Simulation summary

nickel(II) sulfide (NiS) (P42/mmc), neutral vacant S site (Va_S), S-rich case, periodic cell with 32 atoms
functional: DFT-PBE
E_form: 2.40 eV

W3NbS7Se (P3m1), neutral vacant S site (Va_S) (site 4 of 7), 36-atom simulation cell, with respect to the elemental phases
functional: PET-OMat-S (machine-learned potential)
remark: doubtful: it includes the strain energy of another functional's geometry
E_form: 2.29 eV

AlMo2C MAX phase, neutral N interstitial defect (N_i), 32-atom simulation cell, with respect to the elemental phases
functional: MACE-MPA-0 (machine-learned potential)
E_form: -1.36 eV

Nb2AlC MAX phase (P63/mmc), neutral C vacancy, 32-atom cell, from the pure elements
functional: DFT-PBEsol
remark: doubtful: it includes the strain energy of another functional's geometry
E_form: 2.51 eV

ordered Ga0.5Al0.5P0.375As0.625 (Pm), neutral antisite Al on the As sublattice (Al_As) (site 1 of 5), 32-atom simulation cell, with respect to the elemental phases
functional: MACE-MPA-0 (machine-learned potential)
E_form: 2.25 eV

Pb2HfBa3O9 (P4/mmm), neutral antisite Hf on the Ba sublattice (Hf_Ba) (site 2 of 2), 30-atom simulation cell, with respect to the elemental phases
functional: MACE-MPA-0 (machine-learned potential)
E_form: 2.90 eV

hexagonal lanthanum oxide (P-3m1), neutral vacant O site (Va_O) (6-fold site), O-rich case, periodic cell with 30 atoms
functional: PBE+D3
remark: doubtful: it includes the strain energy of another functional's geometry
E_form: 6.45 eV

MoNbS4 (Pmma), neutral F interstitial defect (F_i), 24-atom simulation cell, with respect to the elemental phases
functional: optB88-vdW
remark: doubtful: it includes the strain energy of another functional's geometry
E_form: -0.28 eV

SnSi5Ge6 (Pm), neutral vacant Si site (Va_Si) (site 2 of 5), 24-atom simulation cell, with respect to the elemental phases
functional: AM05
remark: doubtful: it includes the strain energy of another functional's geometry
E_form: 2.17 eV

wurtzite indium nitride, neutral Cu interstitial defect (Cu_i), N-rich case, periodic cell with 36 atoms
functional: MACE-MPA-0 (machine-learned potential)
E_form: 2.66 eV

SnGe3 (P3m1), neutral Sn vacancy, 36-atom cell, Ge-rich
functional: PET-OMat-S (machine-learned potential)
E_form: 2.27 eV

Ga2NAs (P3m1), neutral interstitial As (As_i), 32-atom simulation cell, with respect to the elemental phases
functional: DFT (r2SCAN)
remark: doubtful: it includes the strain energy of another functional's geometry
E_form: 2.82 eV

AgNi7 (Fm-3m), neutral vacant Ni site (Va_Ni) (next to 2 Ag and 10 Ni), Ni-rich case, periodic cell with 32 atoms
functional: DFT-PBEsol
E_form: 1.36 eV

selenium (Se) (P3121), neutral O interstitial defect (O_i), 27-atom simulation cell, with respect to the elemental phases
functional: DFT (LDA)
remark: doubtful: it includes the strain energy of another functional's geometry
E_form: 0.00 eV

ordered In0.5Ga0.5Te, neutral antisite In on the Te sublattice (In_Te) (next to 3 Ga) in a sheet, 36-atom simulation cell, with respect to the elemental phases
functional: r2SCAN+SOC
remark: doubtful: it includes the strain energy of another functional's geometry
E_form: 2.21 eV

NaCl-type scandium arsenide, neutral vacant Sc site (Va_Sc), Sc-rich case, periodic cell with 32 atoms
functional: SevenNet-0 (machine-learned potential)
E_form: 3.86 eV

Ti5Ge3 (P63/mcm), neutral vacant Ge site (Va_Ge), Ge-rich case, periodic cell with 32 atoms
functional: DFT-PBEsol
E_form: 4.16 eV

Ba4ICl7 (Pm), neutral Cl vacancy (site 6 of 7), 24-atom cell, from the pure elements
functional: PBEsol+D3(BJ)
remark: doubtful: it includes the strain energy of another functional's geometry
E_form: 5.29 eV

Ge5Si (Cm), neutral vacant Ge site (Va_Ge) (next to 4 Ge), Si-rich case, periodic cell with 30 atoms
functional: DFT-PBEsol
E_form: 2.62 eV

ordered LiTa0.5Nb0.5O3 (R3), neutral vacant Ta site (Va_Ta), 40-atom simulation cell, with respect to the elemental phases
functional: SevenNet-l3i5 (machine-learned potential)
E_form: 17.23 eV

GeSb2Se2Te2, neutral vacant Se site (Va_Se) (next to 3 Sb) in a sheet, 28-atom simulation cell, with respect to the elemental phases
functional: DFT (LDA)
remark: doubtful: it includes the strain energy of another functional's geometry
E_form: 1.86 eV

ScGa3O6 (Cm), neutral Ga vacancy (site 1 of 3), 30-atom cell, from the pure elements
functional: SevenNet-l3i5+D3(BJ) (machine-learned potential)
E_form: 8.37 eV

ordered MgSn0.5Si0.5N2 (I-4), neutral interstitial Sn (Sn_i), 32-atom simulation cell, with respect to the elemental phases
functional: DFT-PBEsol
E_form: 7.75 eV

ordered Hf0.2Zr0.8 (P-6m2), neutral antisite Zr on the Hf sublattice (Zr_Hf), Hf-rich case, periodic cell with 40 atoms
functional: DFT (r2SCAN)
E_form: 0.01 eV

GeSi3O8 (C2), neutral O interstitial, 24-atom cell, from the pure elements
functional: PBE+D3
remark: doubtful: it includes the strain energy of another functional's geometry
E_form: 1.70 eV

zinc-blende gallium phosphide (F-43m), neutral vacant Ga site (Va_Ga), Ga-rich case, periodic cell with 32 atoms
functional: SevenNet-l3i5 (machine-learned potential)
E_form: 3.02 eV

In4Au (I4/mmm), neutral vacant Au site (Va_Au), In-rich case, periodic cell with 25 atoms
functional: optB88-vdW
remark: doubtful: it includes the strain energy of another functional's geometry
E_form: -0.17 eV

Sc4C3N (Pm-3m), neutral vacant C site (Va_C), 32-atom simulation cell, with respect to the elemental phases
functional: DFT-PBE
remark: doubtful: it includes the strain energy of another functional's geometry
E_form: -1.67 eV

Sc4YN5 (I4/mmm), neutral vacant Y site (Va_Y), 50-atom simulation cell, with respect to the elemental phases
functional: DFT (r2SCAN)
E_form: 9.28 eV

rock-salt lanthanum monoselenide (Fm-3m), neutral C interstitial defect (C_i), Se-rich case, periodic cell with 32 atoms
functional: PET-OMat-S (machine-learned potential)
E_form: 2.06 eV

Al2InP3 (Imm2), neutral vacant P site (Va_P) (next to 2 Al and 2 In), 30-atom simulation cell, with respect to the elemental phases
functional: DFT-PBEsol
E_form: 3.06 eV

HfTi3CN3 (R3m), neutral vacant Hf site (Va_Hf), in-plane strain: +4.5% biaxial, plane: (0001), cell size: 32 atoms, μi = μi(pure element)
functional: DFT-PBEsol
E_form: 3.86 eV